First-principles data

LAK predicts that the (001) surface of Mg2BN2Br in C2/c (12.2 Å film) (remark: doubtful: it includes the strain energy of another functional's geometry) has a surface energy per unit area of 0.60 J/m².